Computed values

## Ag2CrGaF8 [Cmmm]
PET-OMat-S (machine-learned potential) results
bulk modulus K: 47 GPa

## W2Al [P-3m1]
EAM (force field) results
bulk modulus K: 207 GPa